formula & system & functional & Si-Si distance at the transition state (a bond that the reaction forms) [Å] & H-Si distance at the transition state (a bond that the reaction forms) [Å] & Si-H distance at the transition state (a bond that the reaction breaks) [Å] & lower bound on the transition state's imaginary frequency [cm-1] \\
\hline
clean Si(001)-2×1 with −3.0% in-plane biaxial strain & reaction Si2H6(g) → Si2H5* + H* (dissociative adsorption) at the two atoms of one dimer (bare Si and bare Si), 2.22 nm² slab cell & r2SCAN+rVV10 & 2.87 & 1.61 & 1.71 & 142 \\